Compound, Case, Theory, Remark, Result
"SiO2(101) (α-cristobalite, 4.9 NH2/nm²)", "band of the rock of NH2 bonded to Si (mixed with the motion of the slab's own bonds; 3 modes per cell) at the reacting site before the step N-H* + Hf(NEtMe)4 → N-Hf(NEtMe)3* + HNEtMe, 1.6 nm² cell", GGA-PBEsol, not checked against measurements; one of several forms of this termination, per-cell infrared absorption intensity for light polarized normal to the surface 2.6 km/mol
hydroxylated monoclinic HfO2(-111) slab carrying 2.3 bridging and 2.3 terminal OH groups per square nanometer, "band of the O-H stretch of weakly hydrogen-bonded OH bonded to Hf (the higher in wavenumber of 2 such; one mode per cell) at the reacting site after the step O-H* + HfI4 → O-HfI3* + HI, 1.3 nm² cell", GGA-PBEsol, "not checked against measurements; the product may have lower forms; rough, from few k-points", IR intensity per cell summed over both in-plane directions 140 km/mol
"hydroxylated α-Al2O3(0001), with 15.3 bridging OH per nm²", "band of the Al-O stretch of OH bonded to two Al and Hf (mixed with the motion of the slab's own bonds; Hf-O stretch of OH bonded to Hf; one mode per cell) at the reacting site after the step O-HfCl3* + H2O → O-HfCl2(OH)* + HCl (earlier: HfCl4 binds at O-H and loses Cl as HCl), 1.4 nm² cell", rev-vdW-DF2, "not checked against measurements; the product may have lower forms; less sure, as it couples to atoms that were held", per-cell infrared absorption intensity for light polarized normal to the surface 4.1 km/mol
"Si(100)-(2×1), with one H on each dimer atom", "band of the scissor of CH2 bonded to C and Si (one mode per cell) at the reacting site after the step Si-H* + Si(nPr)(OMe)3 → Si-Si(nPr)(OMe)2* + MeOH, 1.2 nm² cell", GGA-PBEsol, not checked against measurements; the product may have lower forms, per-cell infrared absorption intensity for light polarized normal to the surface 2.5 km/mol
(0001)-oriented β-Si3N4 with 6.0 NH2 and 6.0 NH surface species per nm², "band of the antisymmetric C-H stretch of CH3 bonded to O (5 modes per cell) at the reacting site after the step N-H* + Hf(OMe)4 → N-Hf(OMe)3* + MeOH, 1.5 nm² cell", rev-vdW-DF2, not checked against measurements; the product may have lower forms, per-cell infrared absorption intensity for light polarized normal to the surface 46 km/mol
clean Si0.75Ge0.25(001)-2×1, "band of the rock of SiH2 bonded to Si (mixed with the wag of SiH2 bonded to Si; one mode per cell) at the reacting site after the step Si2H6(g) → Si2H5* + H* (at the two atoms of one dimer (bare Si and bare Si)), 2.4 nm² cell", r2SCAN+rVV10, "not checked against measurements; this method's intensities are noisy on Si and Ge, and weak ones by twofold or more; the product may have lower forms", per-cell infrared absorption intensity for light polarized normal to the surface 12 km/mol
AlN(10-10) fully covered with Al–NH2 and N–H groups (one adsorbate per top-layer Al or N), "band of the rock of CH3 bonded to C (mixed with the C-C stretch of CH3 bonded to C; N-C stretch of CH2 bonded to C and N; the 2nd highest in wavenumber of 3 such; 3 modes per cell) at the reacting site after the step N-H* + Hf(NEtMe)4 → N-Hf(NEtMe)3* + HNEtMe, 0.9 nm² cell", r2SCAN+rVV10, not checked against measurements; noisy force constants; the product may have lower forms, per-cell infrared absorption intensity for light polarized normal to the surface 2.5 km/mol
"GaN(0001), with OH on three in four of the top Ga atoms and H2O on the rest", "band of the torsion of OH2 bonded to Ga (mixed with the torsion of OH bonded to Ga; the 3rd highest in wavenumber of 3 such; one mode per cell), 1.0 nm² cell", r2SCAN+rVV10, not checked against measurements; the slab has an unscreened polarization field, per-cell infrared absorption intensity for light polarized normal to the surface 0.0 km/mol